crystal & space group & case & theory & remark & result \\
\hline
RhAl & Pm-3m & free-standing 0.57 nm diameter [110] nanowire, 8 atoms per repeat, as Al4Rh4 & PBEsol on rescaled r2SCAN geometries & - & Fermi-level DOS per atom 0.459 states/(eV atom) \\
TaC & Fm-3m & randomly placed F atoms on C sites, 2.9 per 100 lattice sites, or 6% of the C sites & PBEsol & - & Fermi-level DOS per atom 0.31 states/(eV atom) \\
Al3Nb & I4/mmm & atomic site-swapping disorder, DO22 structure, LRO = 0.00, vs. 1 when fully ordered and 0 for random site occupancy & LDA on PBEsol geometries & a cell changed shape, which a film might not allow & Fermi-level DOS per atom 0.52 states/(eV atom); total energy per atom referenced to the perfect lattice 0.290 eV per atom \\
RuSi & Pm-3m & random vacancies on the Si sublattice, 24% of Si sites, equivalent to 11.8 per 100 total lattice sites & PBEsol & - & Fermi-level DOS per atom 0.69 states/(eV atom) \\
Cu & Fm-3m & isolated [111] nanowire with a diameter of 0.99 nm, made, 42 atoms per period & r2SCAN & - & Fermi-level DOS per atom 0.240 states/(eV atom) \\
CuAl2 & I4/mcm & random vacancies on the Al sublattice, 18% of Al sites, equivalent to 11.9 per 100 total lattice sites & LDA on PBEsol geometries & the lattice partly rebuilt itself on relaxing; a cell changed shape, which a film might not allow & Fermi-level DOS per atom 0.31 states/(eV atom) \\
RuAl & Pm-3m & unsupported (111) film with a thickness of 0.43 nm, made, 5-atomic-layer slab with two Al-terminated surfaces & r2SCAN & magnetic here, unlike the bulk, perhaps spuriously; functionals differ widely on its moments & Fermi-level DOS per atom 0.917 states/(eV atom) \\
RhSi & Pnma & random distribution of Si on the Rh sublattice, 6% of Rh sites, equivalent to 3.0 per 100 total lattice sites & r2SCAN on PBEsol geometries & a cell changed shape, which a film might not allow & Fermi-level DOS per atom 0.22 states/(eV atom) \\